Simulation summary

Rb2PrInCl6 (P21/c, monoclinic) was studied in r2SCAN+rVV10 (remark: 4f moments left out), where its magnetization M equals 0.00 Bohr magnetons per atom.

Sc2Si4O11 (C2/c, monoclinic) was studied in HSEsol, where its magnetization M equals 0.00 Bohr magnetons per atom.

Within r2SCAN+U, Au3Cr11O18 (P-1) is found to have a magnetization M of 0.00 Bohr magnetons per atom.

Within r2SCAN+rVV10, CsInO2 (I-42d, tetragonal) is found to have a magnetization M of 0.00 Bohr magnetons per atom.

Within r2SCAN+U, Cs2InHfV3O12 (P213) is found to have a magnetization M of 0.00 Bohr magnetons per atom.

Within r2SCAN+rVV10, YPdGe2 (Cmcm, orthorhombic) is found to have a magnetization M of 0.00 Bohr magnetons per atom.

HgTaO3 (P-4c2) was studied in r²SCAN, where its magnetization M equals 0.00 Bohr magnetons per atom.

Within r²SCAN, RbKMgCl4 (Pnma, orthorhombic) is found to have a magnetization M of 0.00 Bohr magnetons per atom.

Within r2SCAN+rVV10, Na8(NO3)6(O2) (R-3, rhombohedral) is found to have a magnetization M of 0.00 Bohr magnetons per atom.

Within r2SCANh, Ta2V4O9 (P3c1, trigonal) is found to have a magnetization M of 0.00 Bohr magnetons per atom.

Sc9Al3O2 (P-3m1) was studied in r²SCAN, where its magnetization M equals 0.26 Bohr magnetons per atom.

Within r²SCAN, K3NaGa4O8 (P21/c, monoclinic) is found to have a magnetization M of 0.00 Bohr magnetons per atom.

Within r²SCAN, Y4GaN3 (P63/mmc, hexagonal) is found to have a magnetization M of 0.00 Bohr magnetons per atom.

Cu2Ge2AsP3 (Pmn21, orthorhombic) was studied in r²SCAN, where its magnetization M equals 0.00 Bohr magnetons per atom.

BeMoO4 (I-4) was studied in r²SCAN, where its magnetization M equals 0.00 Bohr magnetons per atom.

Cd2Te3I2Br2 (P-3m1, trigonal) was studied in r2SCAN+D4, where its magnetization M equals 0.00 Bohr magnetons per atom.

Within r²SCAN, Fe3Sb (Pm-3n, cubic) is found to have a magnetization M of 1.97 Bohr magnetons per atom.

Ni5Al6O14 (P2/m) was studied in r²SCAN, where its magnetization M equals 0.00 Bohr magnetons per atom.

MgPo (R-3m, rhombohedral) was studied in r²SCAN, where its magnetization M equals 0.00 Bohr magnetons per atom.

CaNi2O3(O2) (Pmmn, orthorhombic) was studied in r2SCAN+U, where its magnetization M equals 0.00 Bohr magnetons per atom.

Be4Si3S10 (C222, orthorhombic) was studied in r2SCAN+rVV10, where its magnetization M equals 0.00 Bohr magnetons per atom.

Within HSE06+D3, CdBr (P63/mmc, hexagonal) is found to have a magnetization M of 0.00 Bohr magnetons per atom.

alpha-GaO(OH) was studied in PBE0, where its magnetization M equals 0.00 Bohr magnetons per atom.

TlCuIn2Te4 (I-4, tetragonal) was studied in r²SCAN, where its magnetization M equals 0.00 Bohr magnetons per atom.

Within r²SCAN, Lu2Cu3Zn8Al6 (R-3m, rhombohedral) is found to have a magnetization M of 0.00 Bohr magnetons per atom.

LaAg6Zn2In4 (Ibam) was studied in r²SCAN, where its magnetization M equals 0.00 Bohr magnetons per atom.

CdCl2-type CdBr2 (R-3m, rhombohedral) was studied in r2SCAN+rVV10, where its magnetization M equals 0.00 Bohr magnetons per atom.

Within r²SCAN, Hf3TiPt4 (Im-3m, cubic) (remark: the magnetic order is undecided) is found to have a magnetization M of 0.00 Bohr magnetons per atom.

Cs3GeTe3 (C2/c) was studied in r2SCAN+rVV10, where its magnetization M equals 0.00 Bohr magnetons per atom.

CoMoTe4 (P63/mmc, hexagonal) was studied in r2SCAN+rVV10, where its magnetization M equals 0.00 Bohr magnetons per atom.

Sc3Ge2SbTe8 (C2/m, monoclinic) was studied in r²SCAN, where its magnetization M equals 0.00 Bohr magnetons per atom.

Within r²SCAN, Mg15Al2N2 (P3m1, trigonal) is found to have a magnetization M of 0.00 Bohr magnetons per atom.